Calculated properties

Calculations on a surface Hf atom (bonded to 6 O; 1.5 Å below the adsorbate-free surface's top heavy atom) beside the adsorbed product of the step O-H* + (O)2Hf(NEtMe)2* → (O)3Hf(NEtMe)* + HNEtMe (earlier: Hf(NEtMe)4 binds at O-H and loses NEtMe as HNEtMe, then the grafted group loses NEtMe as HNEtMe to another O-H) on (001)-oriented monoclinic HfO2 after surface hydroxylation (7.6 × 10¹⁴ OH/cm² in bridging sites) (adsorption density 0.95 nm⁻²) with HSE06 ΔSCF on r2SCAN+rVV10 geometries (remark: its lab check passed, but had no case like this; its calibration, in a metal, may not carry over; the product may have lower forms; less sure for a transition metal in a compound) yield a core-level Hf 4f7/2 binding energy (from the vacuum level of the adsorbate-free surface, calibrated to one measured line) of 20.92 eV.